Calculated properties

According to r2SCAN ΔSCF on r2SCAN+rVV10 geometries, a Si atom (in SiH3; bonded to 3 H, and to Si of the surface) of reacted Si2H6 (split into ClH3Si (with Cl from the slab, with no bond to the surface) and SiH3 (on Si)) on Si(100)-(2×1), with one Cl on each dimer atom (coverage 0.85 per nm²) (remark: its lab check passed, but had no case like this; other products may be lower) has a core-level Si 2p3/2 binding energy (from the vacuum level of the adsorbate-free surface, calibrated to one measured line) of 105.31 eV, a core-level Si 2p3/2 binding-energy shift (relative to the substrate's own line) of 0.38 eV, an initial-state part of the Si 2p3/2 shift (relative to the substrate's own line) of -0.70 eV and a final-state (screening) part of the Si 2p3/2 shift (relative to the substrate's own line) of 1.08 eV.